Computed values

reaction Ir(EtCp)(chd)* → Ir(chd)* + (EtCp)* on Ir(111) precovered with 5.6 NH per nm², 1.61 nm² cell, chd: 1,3-cyclohexadiene
functional: optB88-vdW//rev-vdW-DF2
remark: the same calculation in rev-vdW-DF2 missed its lab check on clean surfaces' barriers; counts from the reactant's rearranged layer; the top may be too high, as its layer is in a higher form than the reactant's; the search may have missed a lower arrangement of the layer; the path may rise further; only an estimate, as no saddle converged
E_a,app (from the gas-phase reactant): 0.42 eV